Y$_{4}$Sb$_{2}$TeSe [P2/m, monoclinic] | r2SCAN+rVV10 (remark: metallic, and in good metals electrons carry most of the heat) | bulk over shear modulus 1.68 | longitudinal sound speed 4.57 km/s | transverse sound speed 2.63 km/s | mean sound speed 2.92 km/s | Debye temperature 287 K | minimum lattice thermal conductivity 0.59 W/(m K)